Sr$_2$MgCu (space group Amm2, #38)
functional: DFT (r2SCAN)
interband contribution to ε$_2$ at 0.5 eV: 91
interband contribution to ε$_2$ at 0.75 eV: 47
interband contribution to ε$_2$ at 1 eV: 29
interband contribution to ε$_2$ at 1.25 eV: 15
interband contribution to ε$_2$ at 1.5 eV: 10
interband contribution to ε$_2$ at 2 eV: 5.9

Ta$_2$NiGe (space group P2$_1$/m, #11)
functional: DFT (r2SCAN)
interband contribution to ε$_2$ at 3 eV: 14
interband contribution to ε$_2$ at 5 eV: 12

HfPdAl (space group P-62m, #189)
functional: DFT (r2SCAN)
interband contribution to ε$_2$ at 0.5 eV: 9.0
interband contribution to ε$_2$ at 0.75 eV: 32
interband contribution to ε$_2$ at 1 eV: 35
interband contribution to ε$_2$ at 1.25 eV: 30
interband contribution to ε$_2$ at 1.5 eV: 29
interband contribution to ε$_2$ at 2 eV: 27

Mg$_2$AuZn$_3$ (space group Fmmm, #69)
functional: DFT (r2SCAN)
interband contribution to ε$_2$ at 0.5 eV: 100
interband contribution to ε$_2$ at 0.75 eV: 69
interband contribution to ε$_2$ at 1 eV: 39
interband contribution to ε$_2$ at 1.25 eV: 21
interband contribution to ε$_2$ at 1.5 eV: 16
interband contribution to ε$_2$ at 2 eV: 18

Ba5Se4Br (space group Immm)
functional: r2SCAN+rVV10
interband contribution to ε$_2$ at 3 eV: 0.14
interband contribution to ε$_2$ at 5 eV: 3.8

BaPt$_2$CuZn$_4$ (space group R-3m, #166)
functional: DFT (r2SCAN)
interband contribution to ε$_2$ at 0.5 eV: 82
interband contribution to ε$_2$ at 0.75 eV: 75
interband contribution to ε$_2$ at 1 eV: 45
interband contribution to ε$_2$ at 1.25 eV: 30
interband contribution to ε$_2$ at 1.5 eV: 24
interband contribution to ε$_2$ at 2 eV: 13

Ni$_6$In$_2$N (space group P4/mmm, #123)
functional: DFT (r2SCAN)
interband contribution to ε$_2$ at 3 eV: 12
interband contribution to ε$_2$ at 5 eV: 9.3

CaNi$_2$Sn (space group P6$_3$/mmc, #194)
functional: DFT (r2SCAN)
interband contribution to ε$_2$ at 3 eV: 6.1
interband contribution to ε$_2$ at 5 eV: 4.8

CoRhPt (space group I4mm, #107)
functional: DFT (r2SCAN)
interband contribution to ε$_2$ at 0.5 eV: 104
interband contribution to ε$_2$ at 0.75 eV: 75
interband contribution to ε$_2$ at 1 eV: 60
interband contribution to ε$_2$ at 1.25 eV: 50
interband contribution to ε$_2$ at 1.5 eV: 46
interband contribution to ε$_2$ at 2 eV: 24

Mg$_5$Rh$_2$ (space group P6$_3$/mmc, #194)
functional: DFT (r2SCAN)
interband contribution to ε$_2$ at 0.5 eV: 92
interband contribution to ε$_2$ at 0.75 eV: 56
interband contribution to ε$_2$ at 1 eV: 48
interband contribution to ε$_2$ at 1.25 eV: 27
interband contribution to ε$_2$ at 1.5 eV: 18
interband contribution to ε$_2$ at 2 eV: 16

Er$_2$Zn$_{17}$ (space group R-3m, #166)
functional: DFT (r2SCAN)
interband contribution to ε$_2$ at 3 eV: 23
interband contribution to ε$_2$ at 5 eV: 5.4

BaAgSn$_2$ (space group Cmcm, #63)
functional: DFT (r2SCAN)
interband contribution to ε$_2$ at 0.5 eV: 30
interband contribution to ε$_2$ at 0.75 eV: 20
interband contribution to ε$_2$ at 1 eV: 19
interband contribution to ε$_2$ at 1.25 eV: 13
interband contribution to ε$_2$ at 1.5 eV: 12
interband contribution to ε$_2$ at 2 eV: 14

CuZnAl$_4$ (space group I4$_1$/amd, #141)
functional: DFT (r2SCAN)
interband contribution to ε$_2$ at 0.5 eV: 23
interband contribution to ε$_2$ at 0.75 eV: 26
interband contribution to ε$_2$ at 1 eV: 10
interband contribution to ε$_2$ at 1.25 eV: 5.6
interband contribution to ε$_2$ at 1.5 eV: 8.9
interband contribution to ε$_2$ at 2 eV: 12

Sc$_2$Pd$_2$Al$_3$ (space group C2/m, #12)
functional: DFT (r2SCAN)
interband contribution to ε$_2$ at 0.5 eV: 69
interband contribution to ε$_2$ at 0.75 eV: 45
interband contribution to ε$_2$ at 1 eV: 39
interband contribution to ε$_2$ at 1.25 eV: 32
interband contribution to ε$_2$ at 1.5 eV: 22
interband contribution to ε$_2$ at 2 eV: 15

La$_3$Ge$_4$ (space group Immm, #71)
functional: DFT (r2SCAN)
interband contribution to ε$_2$ at 0.5 eV: 42
interband contribution to ε$_2$ at 0.75 eV: 36
interband contribution to ε$_2$ at 1 eV: 28
interband contribution to ε$_2$ at 1.25 eV: 27
interband contribution to ε$_2$ at 1.5 eV: 18
interband contribution to ε$_2$ at 2 eV: 12

ZrMnRh2 (space group Fm-3m)
functional: DFT (r2SCAN)
interband contribution to ε$_2$ at 3 eV: 16
interband contribution to ε$_2$ at 5 eV: 12